| crystal | space group | method | rigidity modulus [GPa] | Young's modulus [GPa] |
|---|---|---|---|---|
| W11Al4 | P-1 | r2SCAN | 108 | 281 |
| Eu2TiO4 | I4/mmm | r2SCAN | 80 | 203 |